Compound & Symmetry & experiment & Method & Result \\
\hline
RbCO2F & P21/c & - & DFT-r2SCAN & density 2.82 g/cm³; energy above competing phases 6 meV/atom; cohesive energy 4.95 eV/atom \\
ordered CdSe$_{0.8}$S$_{0.2}$ & P3m1, No. 156 & - & r²SCAN+rVV10 & density 5.45 g/cm³; energy above competing phases 5 meV/atom; cohesive energy 2.79 eV/atom \\
B2 ScPt & - & - & DFT-r2SCAN & density 11.25 g/cm³; energy above competing phases 15 meV/atom; cohesive energy 6.16 eV/atom; states at Fermi level 0.54 per eV per atom \\
Ba$_8$V$_7$O$_{22}$ & C2/m, No. 12 & - & r²SCAN+U & density 5.42 g/cm³; energy above competing phases 0 meV/atom \\
Cd$_4$TeSe$_2$S & I$\bar{4}$2m, No. 121 & - & r²SCAN+rVV10 & density 5.51 g/cm³; energy above competing phases 11 meV/atom; cohesive energy 2.72 eV/atom \\
CoThI & P$\bar{3}$m1, No. 164 & - & r²SCAN+rVV10 & density 8.44 g/cm³; energy above competing phases 12 meV/atom; cohesive energy 4.95 eV/atom; states at Fermi level 0.23 per eV per atom \\
TiNb2C3 & C2/m & - & DFT-r2SCAN & density 6.85 g/cm³; energy above competing phases -2 meV/atom; cohesive energy 7.51 eV/atom; states at Fermi level 0.31 per eV per atom \\
SrCd$_2$As$_2$ & P$\bar{3}$m1, No. 164 & - & r²SCAN+rVV10 & density 6.04 g/cm³; energy above competing phases -92 meV/atom; cohesive energy 2.93 eV/atom \\
MnV$_2$TeO$_7$ & P$\bar{1}$, No. 2 & - & r²SCAN+U & density 4.56 g/cm³; energy above competing phases -13 meV/atom \\
L21 Fe$_2$VSi & - & - & DFT-r2SCAN & density 7.10 g/cm³; energy above competing phases -21 meV/atom; cohesive energy 5.03 eV/atom; states at Fermi level 0.36 per eV per atom \\
KMo$_3$Te$_3$ & P6$_3$/m, No. 176 & - & DFT-r2SCAN & density 6.15 g/cm³; energy above competing phases -68 meV/atom; cohesive energy 4.10 eV/atom \\
HfGe2O6 & C2/c & - & DFT-r2SCAN & density 5.52 g/cm³; energy above competing phases 72 meV/atom; cohesive energy 5.87 eV/atom \\
ZnHfN2 & P3m1 & - & DFT-r2SCAN & density 9.37 g/cm³; energy above competing phases -69 meV/atom; cohesive energy 5.53 eV/atom \\
pyrochlore Y$_2$V$_2$O$_7$ & - & - & r²SCAN+rVV10 & density 5.25 g/cm³; energy above competing phases 39 meV/atom; cohesive energy 6.81 eV/atom; states at Fermi level 0.09 per eV per atom \\
NdRhIn$_2$ & Cmcm, No. 63 & - & DFT-PBEsol & density 9.03 g/cm³; energy above competing phases -19 meV/atom; states at Fermi level 0.57 per eV per atom \\
α-tellurium(IV) oxide & P4$_1$2$_1$2, No. 92 & density 5990 kg/m³ (tetragonal 422), cohesive energy 3.57 eV per atom (heats of formation) & r²SCAN+rVV10 & density 6.06 g/cm³; energy above competing phases -64 meV/atom; cohesive energy 3.85 eV/atom \\